Calculated properties

| Compound | Symmetry | Method | Result |
|---|---|---|---|
| Sn2TeAt2 | R-3m | r2SCAN+rVV10 | mean phonon frequency ⟨ω⟩ for Sn atoms 73 1/cm; mean phonon frequency ⟨ω⟩ for Te atoms 88 1/cm; mean phonon frequency ⟨ω⟩ for At atoms 52 1/cm |
| monoclinic Ag2HgGeTe2Se2 | C2 | r2SCAN+rVV10 | first moment of the normalized phonon density of states 112 1/cm; Debye temperature from the first moment of the phonon density of states 214 K; largest frequency gap in the phonon band structure 31 1/cm; zero-point vibrational energy 20.8 meV atom⁻¹; specific heat at constant volume at 298 K 0.214 J/g·K |
| SrSn3Se4 | Pm | r2SCAN+rVV10 | mean phonon frequency ⟨ω⟩ for Sr atoms 107 1/cm; mean phonon frequency ⟨ω⟩ for Sn atoms 89 1/cm; mean phonon frequency ⟨ω⟩ for Se atoms 122 1/cm |
| cubic gadolinium gallium garnet (Gd3Ga5O12) | Ia-3d | DFT (r2SCAN) | mean phonon frequency ⟨ω⟩ for Gd atoms 138 1/cm; mean phonon frequency ⟨ω⟩ for Ga atoms 246 1/cm; mean phonon frequency ⟨ω⟩ for O atoms 452 1/cm |
| monoclinic MnSnSe4 | P2/m | r2SCAN+rVV10 | first moment of the normalized phonon density of states 150 1/cm; Debye temperature from the first moment of the phonon density of states 287 K; largest frequency gap in the phonon band structure 0 1/cm; zero-point vibrational energy 27.8 meV atom⁻¹; specific heat at constant volume at 298 K 0.291 J/g·K |
| monoclinic Mg5VO6 | C2/m | r2SCAN+U | mean phonon frequency ⟨ω⟩ for Mg atoms 345 1/cm; mean phonon frequency ⟨ω⟩ for V atoms 288 1/cm; mean phonon frequency ⟨ω⟩ for O atoms 445 1/cm |
| orthorhombic BaAu2SnSe4 | I222 | r2SCAN+rVV10 | mean phonon frequency ⟨ω⟩ for Ba atoms 65 1/cm; mean phonon frequency ⟨ω⟩ for Au atoms 72 1/cm; mean phonon frequency ⟨ω⟩ for Sn atoms 141 1/cm; mean phonon frequency ⟨ω⟩ for Se atoms 143 1/cm |
| tetragonal MgPtTaO6 | P42nm | DFT (r2SCAN) | first moment of the normalized phonon density of states 375 1/cm; Debye temperature from the first moment of the phonon density of states 720 K; largest frequency gap in the phonon band structure 135 1/cm; zero-point vibrational energy 69.8 meV atom⁻¹; specific heat at constant volume at 298 K 0.338 J/g·K |